When ZrMoGe<sub>2</sub>Si<sub>2</sub> in Amm2, no. 38 is calculated with GGA-PBE, the atomic volume is 15.9 Å³/atom.